trigonal Ge2Sb2S5 (P-3m1) | r2SCAN+rVV10 | theoretical electronic band gap: 0.0 eV
hexagonal Co2Ta9S6 (P-62m) | PBEsol | net magnetic moment μ: 0.0 μB/atom
HoAu2Zn9 (I41/amd), (312) surface | r²SCAN | E_surf: 1.2 J/m^2
zinc-blende GaP | r2SCAN+rVV10 | conduction-band density of states effective mass: 1.32 m0 | hole DOS mass: 1.38 m0 | smallest vertical gap to the next band up among states near the conduction band edge: 0.21 eV | smallest principal value of the conduction-band effective mass tensor: 0.34 m0 | heaviest principal electron mass: 0.34 m0 | magnitude of the exchange splitting of the conduction band edge: 0.00 eV [expt.: electron mass = 0.34 m_e (minimum on [100] axis, liquid-helium temperature)]
tetragonal NaPt4Ga2 (P42/mnm) | r²SCAN | formation enthalpy: -0.6 eV atom⁻¹
monoclinic Hf3SnO8(001) (P2), against: InP | r²SCAN | depth of the valence band maximum below the vacuum level in semilocal DFT: 7.57 eV | electron affinity (semilocal DFT): 3.16 eV
Mg2CdZnS4 (I-42m) | r2SCAN+U, scaled to measurement | Mn²⁺ emission energy (r2SCAN+U): 2.26 eV
1T-VSe2 (P-3m1) | r²SCAN | cell volume per atom: 22 Å^3/atom
orthorhombic Sr3Zn3Al2 (Cmcm) | r²SCAN | formation enthalpy: -0.2 eV atom⁻¹
cubic Zr4Co7Ge6 (Im-3m) | r²SCAN | density ρ: 8.32 g cm⁻³ | energy relative to the most stable decomposition products: -18 meV atom⁻¹ | cohesive energy of the solid: 5.19 eV atom⁻¹ | electronic density of states at the Fermi level N(EF): 0.40 per eV per atom
Ruddlesden-Popper Ba2ZrO4, neutral vacancy on the oxygen sublattice, O-rich | r²SCAN | defect formation energy: 6.6 eV
monoclinic Ag4CdGe2S7 (Cc) | r2SCANh | theoretical electronic band gap: 1.8 eV
elpasolite Cs2NaYBr6 (Fm-3m) | r2SCAN+rVV10 | density ρ: 4.04 g cm⁻³ | energy relative to the most stable decomposition products: -11 meV atom⁻¹ | cohesive energy of the solid: 3.70 eV atom⁻¹ [expt.: Cs2NaYBr6 (Fm-3m): density = 3.9 g/cm³ (Ce-doped)]
orthorhombic Ti3CO2 (Fddd) | r²SCAN | net magnetic moment μ: 0.0 μB/atom
tetragonal Li3Ba2MgSb4 (P-4m2) | r2SCAN+rVV10 (remark: the magnetic order is undecided) | maximum local moment m_max: 0.06 Bohr magnetons | spontaneous magnetization: 0.03 T | modulus of the electron spin polarization P(EF): 40 % | FM stabilisation energy against the most favourable competing order: 2 meV per magnetic atom
tetragonal Pb2SnO4 (P42/mbc) | r²SCAN | G: 15 GPa | modulus of elasticity: 42 GPa
monoclinic FeAsSe (P21/c) | the RPA on formation and cohesion (on r2SCAN's orbitals) (remark: from grey As) | ΔEf^RPA: -0.36 eV atom⁻¹
rhombohedral Zr2NiAl3 (R-3m) | r2SCAN+rVV10 | density ρ: 5.41 g cm⁻³ | energy relative to the most stable decomposition products: 8 meV atom⁻¹ | cohesive energy of the solid: 5.32 eV atom⁻¹ | electronic density of states at the Fermi level N(EF): 0.27 per eV per atom
Cu3Co3Te2O12 (I213), (211) surface | r2SCAN+U (remark: may be polar) | E_surf: 1.3 J/m^2
In2Ga4O9 (P-3c1), neutral O vacancy, O-rich | r²SCAN | defect formation energy: 4.4 eV
Sr2Ga2O5 (Pbam) | r2SCAN+rVV10 | density ρ: 5.78 g cm⁻³ | energy relative to the most stable decomposition products: 47 meV atom⁻¹ | cohesive energy of the solid: 5.29 eV atom⁻¹
monoclinic Cu2ZnSiTe2Se2 (C2) | DD-r2SCANH with spin-orbit coupling | offset of the lowest direct gap above the band gap computed with DD-r²SCANH: 0.00 eV
orthorhombic TlP5(010) (Pmc21) | r²SCAN | IP: 4.8 eV
monoclinic TaS3(100) (C2/m) | r²SCAN | E_surf: 0.0 J/m^2